Calculated properties

gas-phase electron-impact dissociative ionization V(SiH3)3 + e⁻ → SiH3⁺ + V(SiH3)2 + 2e⁻ / r2SCAN-D4//ωB97X-D3(BJ) (remark: not checked against measurements) / thermochemical reaction threshold ΔE(0 K): 9.99 eV
dissociative electron ionisation of an isolated Ir(CO)(PF3) molecule into Ir(PF3)⁺, neutral CO and 2 outgoing electrons / ωB97M-V//ωB97X-D3(BJ) (remark: not checked against measurements) / thermochemical reaction threshold ΔE(0 K): 10.11 eV
gas-phase dissociative electron attachment e⁻ + Ta(NtBu)(NEt2) → Ta(NtBu)⁻ + NEt2 / r2SCAN-D4//ωB97X-D3(BJ) (remark: not checked against measurements) / thermochemical reaction threshold ΔE(0 K): 3.12 eV
gas-phase dissociative ionization e⁻ + GeMe3(Me-amd) → GeMe3 + Me-amd⁺ (rearranged) + 2 e⁻, Me-amd: N,N'-dimethylacetamidinato / ωB97M-V//ωB97X-D3(BJ) (remark: not checked against measurements) / thermochemical reaction threshold ΔE(0 K): 11.58 eV
gas-phase dissociative electron attachment e⁻ + AlMe2F → AlMe2⁻ + F / ωB97M-V//ωB97X-D3(BJ) (remark: not checked against measurements) / thermochemical reaction threshold ΔE(0 K): 6.05 eV
the gas-phase ion-pair formation e⁻ + WF5(SH) → WF4(SH)⁺ + F⁻ + e⁻ / ωB97M-V//ωB97X-D3(BJ) (remark: not checked against measurements) / thermochemical reaction threshold ΔE(0 K): 9.65 eV
gas-phase ion-pair formation e⁻ + AlHMe2 → AlMe2⁺ + H⁻ + e⁻ / CCSD(T)//ωB97X-D3(BJ) (remark: not checked against measurements) / thermochemical reaction threshold ΔE(0 K): 9.09 eV
dissociative electron attachment to gas-phase Si(CF3) giving Si⁻ + CF3 / B2GP-PLYP-D3(BJ)//ωB97X-D3(BJ) (remark: not checked against measurements) / thermochemical reaction threshold ΔE(0 K): 1.50 eV
dissociative electron ionisation of an isolated W(C6H6)2 molecule into W(C6H6)⁺, neutral C6H6 and 2 outgoing electrons / B2GP-PLYP-D3(BJ)//ωB97X-D3(BJ) (remark: not checked against measurements) / thermochemical reaction threshold ΔE(0 K): 10.43 eV
CF2BrCF2Br(g) + e⁻ → CF2Br⁻(g) + CF2Br(g), parent molecule: 1,2-dibromotetrafluoroethane / B2GP-PLYP-D3(BJ)//ωB97X-D3(BJ) (remark: not checked against measurements) / thermochemical reaction threshold ΔE(0 K): 1.44 eV
gas-phase dissociative electron attachment e⁻ + IrCp(CO)(SMe2) → IrCp(SMe2)⁻ + CO / PBE0-D3(BJ)//ωB97X-D3(BJ) (remark: not checked against measurements) / thermochemical reaction threshold ΔE(0 K): 2.51 eV
gas-phase electron–ZnHF collision process yielding the ZnF⁺ fragment ion, a neutral H atom and 2 free electrons / ωB97M-V//ωB97X-D3(BJ) (remark: not checked against measurements) / thermochemical reaction threshold ΔE(0 K): 12.87 eV